compound, case, functional, remark, estimated final outward KE of escaped HfO(OH)2 following a recoil of 22 eV [eV], estimated final outward KE of escaped HfO(OH)2 following a recoil of 34.91 eV [eV]
"hydroxylated monoclinic HfO2(-111), with 2.3 terminal OH, 2.3 bridging OH and 2.3 H2O per nm²", "recoil ejection of Hf from the surface, Hf bonded to 6 O atoms of the slab and 2.31 Å lower than the highest atom, initial velocity along the outward normal, 1.31 nm² supercell, T = 0 K", r²SCAN molecular dynamics, not checked against measurements, 1.42, 13.71